Simulation summary

According to transition-state theory on r²SCAN+rVV10, the reaction Si-O + HBr → Si-Br + H-O of one molecule with one Si-O bond in SiCO glass without hydrogen (carbon content 9 at.%, represented by Si42C10O64) (one site picked for a low-lying TS, d(Si–O) = 1.65 Å, ∠Si–O–Si = 92°, attacked Si bound to 3 O + 1 C, leaving O to 2 Si) (remark: not checked against measurements; the glass is a bond-switching model; the highest of 2 saddles; no tunnelling or back reaction) has a log10(A/s⁻¹) at 900 °C (ZPE term included in A) of 12.5.

According to transition-state theory on r²SCAN+rVV10, the reaction Si-O + H2S → Si-SH + H-O of one molecule with one Si-O bond in borophosphosilicate glass with three B and two P to 14 Si (modelled as Si28B6P4O75) (at one 1.62 Å bond picked as typical, with the attacked Si bonded to 4 O, and the leaving O to 2 Si at an angle of 143° to the bond) (remark: not checked against measurements; the glass is a bond-switching model; rough, as the saddle's unstable mode wasn't resolved; no tunnelling or back reaction) has a log10(A/s⁻¹) at 25 °C (ZPE term included in A) of 11.6, a log10 of the first-order rate constant in s⁻¹ at 400 °C for a molecule adjacent to the bond of -1.2, a log10 of the rate in s⁻¹, normalized per bond, at the equilibrium gas loading for 1 bar and 400 °C of -12.1, a log10(A/s⁻¹) at 400 °C (ZPE term included in A) of 11.8, a log10 of the first-order rate constant in s⁻¹ at 900 °C for a molecule adjacent to the bond of 4.4 and a log10 of the rate in s⁻¹, normalized per bond, at the equilibrium gas loading for 1 bar and 900 °C of -4.9.